Computed values

Task: estimate the r2SCAN meta-GGA result for CuF₄Rb (P2₁/c).
Answer: VB1–VB2 splitting 0.36 eV

Task: estimate the r2SCAN meta-GGA result for RhS₂ (rhodium disulfide) (Pnma).
Answer: VB1–VB2 splitting 0.00 eV

Q: What does r2SCAN meta-GGA give for Bi₅O₇(NO₃) (pentabismuth heptaoxide nitrate) (P2₁/c)?
A: The VB1–VB2 splitting is 0.00 eV.

Q: What does r2SCAN meta-GGA give for BaVO3(IO3) (P1)?
A: The VB1–VB2 splitting is 0.29 eV.

Q: What does r2SCAN meta-GGA give for TlSrInF6 (Imma)?
A: The VB1–VB2 splitting is 0.01 eV.

Q: What does r2SCAN+rVV10 give for NaLi2ScBr6 (C2)?
A: The VB1–VB2 splitting is 0.00 eV.

Q: What does r2SCAN meta-GGA give for post-aragonite SrCO3 (Pmmn)?
A: The VB1–VB2 splitting is 0.00 eV.

Task: estimate the r2SCAN meta-GGA result for AlC₃Sc₃ (Pnma).
Answer: VB1–VB2 splitting 0.00 eV

Task: estimate the r2SCAN meta-GGA result for LaN₂PaTe (I4mm).
Answer: VB1–VB2 splitting 0.00 eV

Q: What does r2SCAN meta-GGA give for K2NHS2O7 (P21/c)?
A: The VB1–VB2 splitting is 0.00 eV.

Q: What does r2SCAN+rVV10 give for Ag₂Cl₈SrZr (P1̄)?
A: The VB1–VB2 splitting is 0.09 eV.

Task: estimate the r2SCAN meta-GGA result for Ba₂O₆PtSn (R3̄m).
Answer: VB1–VB2 splitting 0.00 eV

Task: estimate the r2SCAN+rVV10 result for GeS₄Tl₄ (Cc).
Answer: VB1–VB2 splitting 0.06 eV

Q: What does r2SCAN meta-GGA give for CCsN₆O₂ (P2₁/c)?
A: The VB1–VB2 splitting is 0.00 eV.

Task: estimate the r2SCAN+rVV10 result for C₂H₆KO₆P (P2₁/c).
Answer: VB1–VB2 splitting 0.00 eV

Q: What does r2SCAN meta-GGA give for K₂O₈S₂Zn (P2₁/c)?
A: The VB1–VB2 splitting is 0.00 eV.